Calculated properties

## initially clean rutile SnO2(110) with 1.6 O atoms per nm² each replaced by 2 F atoms, reaction O(surface) + F2(g) → 2 F(surface) + 1/2 O2(g), in-plane supercell area: 1.29 nm2
r2SCAN+rVV10 results
remark: not checked against measurements; sensitive to the slab's thickness
mean energy change of the reaction on going from zero to this coverage: -5.38 eV

## 4H-SiC(0001) surface with every top-layer Si capped by one H, after 9.2 H per nm² are exchanged for Br, reaction H(surface) + HBr(g) → Br(surface) + H2(g), in-plane supercell area: 0.98 nm2
RPA@PBEsol//r2SCAN+rVV10 results
remark: r2SCAN+rVV10 missed its lab check on metals; a rebuilt layer, which a real surface needn't reach; on the hexagonally stacked one of this polytype's two terraces
mean energy change of the reaction on going from zero to this coverage: -0.35 eV

## clean Rh(111) surface after uptake of 5.4 F atoms/nm², reaction 1/2 F2(g) → F(surface), in-plane supercell area: 0.75 nm2
rev-vdW-DF2//r2SCAN+rVV10 results
remark: r2SCAN+rVV10 missed its lab check; r2SCAN+rVV10's magnetism here may be an artefact
mean energy change of the reaction on going from zero to this coverage: -2.53 eV
average ΔE of reaction over the coverage range from 4.0 per nm² to the present coverage: -2.37 eV

## partially F-substituted Ge(100)-(2×1):H (one H per dimer atom, 4.7 H nm⁻² exchanged for F), reaction H(surface) + 1/2 F2(g) → F(surface) + 1/2 H2(g), in-plane supercell area: 1.28 nm2
rev-vdW-DF2//r2SCAN+rVV10 results
remark: r2SCAN+rVV10 missed its lab check on metals
mean energy change of the reaction on going from zero to this coverage: -3.03 eV

## hydroxylated α-Al2O3(1-102), with 4.1 terminal OH and 4.1 bridging OH per nm², after adsorbing 4.9 HF per nm², reaction HF(g) → HF(surface, split or whole), in-plane supercell area: 1.22 nm2
r2SCAN+rVV10 results
remark: not checked against measurements; the starting surface has a lower form
mean energy change of the reaction on going from zero to this coverage: -2.25 eV
average ΔE of reaction over the coverage range from 3.3 per nm² to the present coverage: -1.76 eV

## F-substituted GaN(0001) (1.9 N per nm² → 3 F each, F/Ga_top = 3/4), reaction N(surface) + 3 HF(g) → 3 F(surface) + NH3(g), in-plane supercell area: 1.05 nm2
rev-vdW-DF2//r2SCAN+rVV10 results
remark: not checked against measurements; the polar slab has an unscreened field
mean energy change of the reaction on going from zero to this coverage: -2.33 eV
average ΔE of reaction over the coverage range from 1.0 per nm² to the present coverage: -1.99 eV

## clean Mo(211) surface after uptake of 16.5 Br atoms/nm², reaction HBr(g) → Br(surface) + 1/2 H2(g), in-plane supercell area: 0.97 nm2
r2SCAN+rVV10 results
remark: this method missed its lab check; a rebuilt layer, which a real surface needn't reach; r2SCAN+rVV10's magnetism here may be an artefact
mean energy change of the reaction on going from zero to this coverage: -1.18 eV

## initially bare rutile GeO2(110), after replacing 5.6 O per nm² by S, reaction O(surface) + H2S(g) → S(surface) + H2O(g), in-plane supercell area: 1.07 nm2
r2SCAN+rVV10 results
remark: not checked against measurements; a rebuilt layer, which a real surface needn't reach; sensitive to the slab's thickness
mean energy change of the reaction on going from zero to this coverage: 0.07 eV
average ΔE of reaction over the coverage range from 3.7 per nm² to the present coverage: -0.19 eV

## rearranged clean β-Si3N4(0001) + 2.7 Cl(ads) per nm², reaction 1/2 Cl2(g) → Cl(surface), in-plane supercell area: 1.50 nm2
rev-vdW-DF2//r2SCAN+rVV10 results
remark: not checked against measurements; a rebuilt layer, which a real surface needn't reach; its edge-sharing tetrahedra may be unusually reactive
mean energy change of the reaction on going from zero to this coverage: -2.10 eV

## partially F-substituted Si(100)-(2×1):Br (one Br per dimer atom, 5.1 Br nm⁻² exchanged for F), reaction Br(surface) + HF(g) → F(surface) + HBr(g), in-plane supercell area: 1.18 nm2
RPBE//r2SCAN+rVV10 results
remark: r2SCAN+rVV10 missed its lab check on metals
mean energy change of the reaction on going from zero to this coverage: -0.28 eV
average ΔE of reaction over the coverage range from 3.4 per nm² to the present coverage: -0.16 eV

## initially bare ZrN(100), after adsorbing 19.1 F per nm², reaction HF(g) → F(surface) + 1/2 H2(g), 0.84 nm² cell
rev-vdW-DF2//r2SCAN+rVV10 results
remark: not checked against measurements; a rebuilt layer, which a real surface needn't reach; the slab may be too thin
mean energy change of the reaction on going from zero to this coverage: -1.48 eV

## initially bare Au(111), after adsorbing 1.1 O per nm², reaction 1/2 O2(g) → O(surface), 0.87 nm² cell
RPBE//r2SCAN+rVV10 results
remark: r2SCAN+rVV10 missed its lab check
mean energy change of the reaction on going from zero to this coverage: 0.40 eV

## rearranged form of bare C54-TiSi2(001), after adsorbing 11.5 O per nm², reaction O(g) → O(surface), 1.57 nm² cell
RPBE//r2SCAN+rVV10 results
remark: not checked against measurements; a rebuilt layer, which a real surface needn't reach; r2SCAN+rVV10's magnetism here may be an artefact
mean energy change of the reaction on going from zero to this coverage: -6.42 eV

## clean Ag(100) surface after uptake of 6.0 O atoms/nm², reaction 1/2 O2(g) → O(surface), in-plane supercell area: 1.33 nm2
RPBE//r2SCAN+rVV10 results
remark: r2SCAN+rVV10 missed its lab check
mean energy change of the reaction on going from zero to this coverage: -0.15 eV
average ΔE of reaction over the coverage range from 3.0 per nm² to the present coverage: 0.04 eV

## tetragonal SrTiO3(001) (TiO2 termination), clean at the outset, after O→F exchange of 7.4 O per nm² with 2 F per O removed, reaction O(surface) + 2 HF(g) → 2 F(surface) + H2O(g), in-plane supercell area: 1.21 nm2
r2SCAN+rVV10 results
remark: not checked against measurements; a rebuilt layer, which a real surface needn't reach; the slab may be too thin
mean energy change of the reaction on going from zero to this coverage: -2.21 eV
average ΔE of reaction over the coverage range from 5.0 per nm² to the present coverage: -1.74 eV

## clean W(110) surface after uptake of 3.5 Br atoms/nm², reaction HBr(g) → Br(surface) + 1/2 H2(g), in-plane supercell area: 0.85 nm2
r2SCAN+rVV10 results
remark: this method missed its lab check
mean energy change of the reaction on going from zero to this coverage: -2.37 eV

## initially bare NbN(100), after adsorbing 10.3 H per nm², reaction H(g) → H(surface), 0.78 nm² cell
r2SCAN+rVV10 results
remark: not checked against measurements; a rebuilt layer, which a real surface needn't reach
mean energy change of the reaction on going from zero to this coverage: -2.46 eV

## fluorinated monoclinic ZrO2(001), with 7.5 bridging F per nm², after replacing 5.6 O per nm² by 2 F each, reaction O(surface) + F2(g) → 2 F(surface) + 1/2 O2(g), 1.07 nm² cell
r2SCAN+rVV10 results
remark: not checked against measurements
mean energy change of the reaction on going from zero to this coverage: -4.72 eV

## clean Ru(0001) surface after uptake of 1.3 I atoms/nm², reaction I(g) → I(surface), in-plane supercell area: 0.76 nm2
RPBE//r2SCAN+rVV10 results
remark: r2SCAN+rVV10 missed its lab check
mean energy change of the reaction on going from zero to this coverage: -2.87 eV